DFT results

formula  space group  system  theory  electronic DOS in a window of about ±0.2 eV centered on the Fermi energy [states/eV per atom]  energy relative to the unstrained structure [meV/atom]  direction-averaged in-plane stress σip (positive for tension) [GPa]
VSi2  Fddd  -1.5% biaxial strain in the (100) plane, other dimensions held  AM05  0.498  8.945  -7.980